Calculated properties

Crystal  Symmetry  Case  Method  Remark  Result
4H-silicon carbide  P63mc  complex formed by a vanadium substitutional on silicon and the carbon vacancy, 4H crystal, complex on hexagonal (h) carbon and cubic (k) silicon sites, Q = +2, electron spin 1/2, roughly Cs geometry  HSE06  -  net spin on all the C atoms -0.09 electrons; net spin on all the Si atoms 0.03 electrons; net spin on all the V atoms 1.06 electrons
monoclinic hafnia  -  complex formed by a carbon substitutional on oxygen and a lanthanum substitutional on hafnium (CO–LaHf), charge state +2, total spin 1/2, O site with CN = 3 (avg. O–Hf 2.08 Å), point group ≈ C1  r²SCAN on HSE06 geometries  -  net spin on all the C atoms 0.62 electrons; net spin on all the Hf atoms 0.09 electrons; net spin on all the La atoms 0.01 electrons; net spin on all the O atoms 0.28 electrons
C  Fd-3m  Cd on C's site, charge -1, spin 1/2, about C3v symmetry  PBEsol on HSE06 geometries  a mean over unlike nuclei or directions  net spin on all the C atoms 0.88 electrons; net spin on all the Cd atoms 0.12 electrons